DFT results

crystal  space group  system  functional  remark  result
trigonal Cr2PdTe6  P-31m  atomically thin sheet, N = 2 layers  rVV10  -  cleavage energy 0.62 J/m²
HfGa2-type TiAl2  -  Mn_Al (next to 6 Al and 6 Ti), 12.5% Mn doping  r2SCAN  -  density of states within about 0.4 eV of the Fermi level 0.535 states/eV per atom; spin polarisation near the Fermi level -9.20 %; net spin moment of the cell 2.297 μB; largest spin moment on one atom 3.156 μB
Ba2InPbP  P21/m  (010) surface, 7.1 Å film  PBEsol  -  calculated band gap 0.00 eV
BaRu2O8  C2/m  (110) surface, 4.7 Å film  LDA  -  work function 5.61 eV
tetragonal NiAu4 (110)  I4/m  13.4 Å thick  LDA  -  density of states within about 0.2 eV of the Fermi level 0.549 states/eV per atom
trigonal TaWCo4 (10-10)  P-3m1  12.1 Å thick  AM05  -  density of states within about 0.2 eV of the Fermi level 1.407 states/eV per atom
tetragonal Hf5Ru4Co (101)  P4/mmm  6.3 Å thick  HISS  -  density of states within about 0.2 eV of the Fermi level 0.409 states/eV per atom
trigonal K2Sr2Ge2O7  P-3  -  r2SCAN  -  energy of formation -2.19 eV per atom
orthorhombic RbHg2InTe4  I222  neutral Te_Hg, 32 atoms per supercell, pure elements as reference  HSE06  doubtful: it includes the strain energy of another functional's geometry  defect formation energy 1.21 eV
NaCl-type barium oxide  -  Ge_O, 1/27 substitution  Hartree-Fock  -  net spin moment of the cell 2 μB; largest spin moment on one atom 0.733 μB
RbCa2Cl5  Immm  (100) surface, 6.3 Å film  HSE06  -  mean distance to the nearest neighbour 2.760 Å; distance between the film's outermost nuclei 6.067 Å; shortest distance between two atoms 2.604 Å
La7Ni16  Fmm2  Pt substituting for Ni (6-fold site), 1 in 32  MS-PBEl  -  density of states within about 0.4 eV of the Fermi level 0.664 states/eV per atom
orthorhombic W2Pt2AgAu  Imma  -  r2SCAN  -  calculated band gap 0.00 eV
trigonal Sc2Ir3Ga (10-10)  P-3m1  11.5 Å thick  rev-vdW-DF2  -  work function 4.24 eV
Ba2MgPtO6  Fm-3m  Sn substituting for Mg, 1 in 4  r2SCAN  -  density of states within about 0.4 eV of the Fermi level 0.588 states/eV per atom
cubic Hf3Zn3N  Fd-3m  -  r²SCAN+SOC  -  density of states within about 0.4 eV of the Fermi level 0.554 states/eV per atom